Computed values

Task: estimate the HSE06 result for a Zn-on-Y substitution (Zn_Y) in cubic Y2O3 (space group Ia-3) (charge +1, spin 1, on the Y site with 6 O at a mean 2.28 Å, about C2 symmetry, nucleus: Y with 6 O at 2.21 to 2.34 Å, 2.34 Å from the atom with the most spin, mean of 2 alike) (remark: a lower, rearranged state exists; the isotropic part lacks core polarization).
Answer: isotropic ⁸⁹Y hyperfine coupling a 2.97 MHz and axial ⁸⁹Y hyperfine coupling b (A∥ = a + 2b) -0.06 MHz